First-principles data

Q: What does revPBE give for TiBiFeRuO6 (space group R3) (remark: doubtful: it includes the strain energy of another functional's geometry)?
A: The energy of mixing from TiBiRu2O6 and TiBiFe2O6 in the R3 structure is -10.67 meV/atom.